First-principles data

Crystal  Space group  System  Method  Remark  Computed band gap [eV]  expt.
In2Al5Sb4As3  R3m  at 3 GPa  DFT-HSE06  -  1.25  -
IrRh2Al3  Cmmm  -  r²SCAN+rVV10  -  0.00  -
MoAgNi₂  I4̄m2, tetragonal  in the MoRuNi₂ lattice  DFT-r2SCAN  -  0.00  -
Nb₂W₂CN₃  Pmm2, orthorhombic  in the V₂W₂CN₃ lattice  DFT-HSE06  -  0.00  -
PbZn₃SSe₃  P3m1, trigonal  -  vdW-DF2  -  0.70  -
W₃Te₅S  Cm, monoclinic  -  rVV10  -  0.72  -
Ga3Al2BN6  P3m1  -  evGW0@r²SCAN  -  4.34  -
Li₂BaSrP₂  P3̄m1, trigonal  -  rSCAN  -  1.32  -
Cu₃SbS₄  P4̄3m, cubic  -  DFT-HSE06  doubtful  0.37  Cu3SbS4 (famatinite, I-42m): band gap = 0.74 eV (298 K)
BeCd3Te3S  Cm  on the lattice of BeZn3Te3S  SCAN  -  1.62  -
tetragonal molybdenum monoboride  -  +1.6% biaxial (100) strain at constant perpendicular cell length  DFT-r2SCAN  -  0.00  unstrained MoB (α, I41/amd): band gap = 0 eV (metallic, no gap)
CaMg2Bi2  P-3m1  at 1 GPa  DFT-HSE06  -  1.18  -